Computed values

Calculations on monoclinic ZnCdP4 (Pc) with r²SCAN yield an average nearest-neighbor distance around Cd (CN = 4) of 2.554 Å and an average nearest-neighbor distance around Zn (CN = 4) of 2.410 Å.
With GGA-PBEsol, we obtain for triclinic ZnCd3SSe2Te (P1) an average nearest-neighbor distance around Cd (CN = 4) of 2.650 Å.
With HSE, we obtain for monoclinic Cd4SSe2Te (Cm) an average nearest-neighbor distance around Cd (CN = 4) of 2.680 Å.
With HSE, we obtain for monoclinic CdHgZn3S3Te2 (Cm) an average nearest-neighbor distance around Cd (CN = 4) of 2.679 Å and an average nearest-neighbor distance around Hg (CN = 4) of 2.675 Å.
Calculations on monoclinic MgCd2Se3 (Cc) with HSE yield an average nearest-neighbor distance around Cd (CN = 4) of 2.659 Å and an average nearest-neighbor distance around Mg (CN = 4) of 2.580 Å.
Calculations on monoclinic MgCdSe2 (Cm) with r²SCAN yield an average nearest-neighbor distance around Cd (CN = 4) of 2.654 Å and an average nearest-neighbor distance around Mg (CN = 4) of 2.578 Å.
Calculations on triclinic Mg2ZnCd3Se4Te2 (P1) with GGA-PBEsol yield an average nearest-neighbor distance around Cd (CN = 4) of 2.689 Å.
Calculations on monoclinic MgCd3S3Se (Cm) with r²SCAN yield an average nearest-neighbor distance around Cd (CN = 4) of 2.568 Å.
With r²SCAN, we obtain for monoclinic MgCd3S2Se2 (Pm) an average nearest-neighbor distance around Cd (CN = 4) of 2.594 Å.
Calculations on monoclinic Cd2Hg2SSe2Te (C2) with r²SCAN yield an average nearest-neighbor distance around Cd (CN = 4) of 2.675 Å and an average nearest-neighbor distance around Hg (CN = 4) of 2.695 Å.
With r²SCAN, we obtain for orthorhombic Ba2Ca2ZnCdS6 (Amm2) an average nearest-neighbor distance around Cd (CN = 4) of 2.519 Å.
With GGA-PBEsol, we obtain for BeZnCdTe3 (Cc) an average nearest-neighbor distance around Cd (CN = 4) of 2.793 Å and an average nearest-neighbor distance around Zn (CN = 4) of 2.631 Å.